DFT results

HSE06 gives Mg3Pb4S7 (space group R-3m) a calculated smallest direct gap of 1.379 eV.
HSE06 predicts that CsRbAuBi (space group Ama2, no. 40) (in the CsKAuBi lattice) has a calculated smallest direct gap of 1.471 eV.
HSE06 gives Hg6S5Se (space group C222) a calculated smallest direct gap of 0.271 eV.
DD-r²SCANH gives GaAl<sub>2</sub>As<sub>3</sub> (space group P31m, no. 157) (in the GaAl<sub>2</sub>P<sub>3</sub> lattice) a calculated smallest direct gap of 2.623 eV.